Simulation summary

Q: What does DFT (r2SCAN) give for an O atom (bonded to 2 Ga and 1 Zn; 3.24 Å from the defect) at interstitial H (charge +1; as a hydroxyl; nearest metals Zn at 2.6 Å, In at 2.6 Å, In at 2.7 Å, Ga at 3.3 Å and Ga at 3.6 Å) in a-InGaZnO4 (low density, 4.75 g/cc) (remark: not checked against measurements; a learned potential made the glass; includes a lasting rearrangement of the glass; without the cell's charged background, about 0.2 eV higher per unit of positive charge; with the core hole its sign may differ)?
A: The initial-state O 1s core-level shift (CLS) from the mean O binding energy in the defect-free film is 0.37 eV and the initial-state contribution to the O 1s binding energy shift, referenced to the same atom with no defect present is 0.17 eV.